First-principles data

Q: What does DFT-r2SCAN give for Co2Ni4Cu3Pt in C2?
A: The mean distance from Cu to its 12 nearest neighbours is 2.524 Å and the mean distance from Pt to its 12 nearest neighbours is 2.551 Å.

Task: estimate the DFT-r2SCAN result for monoclinic Co2Ni4CuPt3 in C2.
Answer: mean distance from Cu to its 12 nearest neighbours 2.582 Å and mean distance from Pt to its 12 nearest neighbours 2.605 Å

Task: estimate the DFT-r2SCAN result for orthorhombic Ti2W10Al3Cu in Fmm2.
Answer: mean distance from Cu to its 12 nearest neighbours 2.760 Å

Q: What does DFT-r2SCAN give for orthorhombic YTiCu2Pd4 in Pmm2?
A: The mean distance from Cu to its 12 nearest neighbours is 2.801 Å.